Simulation summary

When CaB₂SnO₆ in No. 167 is calculated with r2SCAN+rVV10, the calculated energy band gap is 4.7 eV.
When MgCd₃Sn₂O₈ in No. 166 is calculated with r²SCAN, the lowest Γ-point phonon frequency excluding acoustic modes (imaginary reported as negative) is 71.71 1/cm, the direction-averaged lattice contribution to the thermal conductivity at room temperature is 9.339 W/(m·K), the κ_L (⊥ c, 300 K) is 8.499 W/(m·K), the κ_ph ∥ c at room temperature is 11.02 W/(m·K) and the average lattice thermal conductivity of the isotopically pure crystal at room temperature is 9.524 W/(m·K).